- Pd4 Ru1 Ti3 in P4/mmm, #123: DFT-r2SCAN lattice constant a 3.181 Å, lattice constant c 11.88 Å
- NbSe2Cl2 in P-1, sheet, 1 layer: HSE06+D3 ionisation energy 5.92 eV
- Sr1 Te1 (10-10) surface in P63/mmc, #194, 11.9 Å film: PET-OMAD-S (machine-learned potential) surface formation energy 0.44 J m-2
- Ir2 La1 Sc1 Ti1 in I-4m2, #119: optB86b-vdW (remark: doubtful: it includes the strain energy of another functional's geometry) enthalpy of formation -0.79 eV atom⁻¹